formula, system, theory, remark, result
interstitial C near the interface of SiO2 on 4H-SiC(11-20), "0.9 Å into the amorphous SiO2 from interface 1, bonded to 1 C + 2 Si at charge +2, bonded to 1 C + 2 Si at charge -2", r²SCAN, one site in one model; includes a wider rearrangement of the stack; its depth differs with its charge; the same calculation in HSE06 missed its lab check, effective Hubbard correlation energy U of the defect at charge +1 0.87 eV
"interstitial O2 molecule in InGaZnO4 (amorphous, 3 K/ps cooling)", mean over sites next to voids, HISS, "a learned potential made the glass; not checked against measurements, and a related check on crystals missed", effective U parameter (correlation energy) 0.24 eV
SiO2/Si(111), "Si dangling bond (backed by three Si, a centre of the Pb family) near the interface, at a depth of 0.9 Å in the Si from interface 2", HSE, one site in one model; this method failed its lab check, effective Hubbard correlation energy U of the defect at charge 0 0.85 eV
self-trapped-hole peroxide center with net charge +2 in amorphous In-Ga mixed oxide ([In]:[Ga] = 1:2), "within a few Å of a VBM O site, initial bonds: O–In 2.02 Å, O–In 2.08 Å, O–In 2.12 Å", r²SCAN, "a learned potential made the glass; not checked against measurements, and a related check on crystals missed; a single hole may be bound too weakly; one site in one model; the holes would rather be in the valence band", effective U parameter (correlation energy) -0.44 eV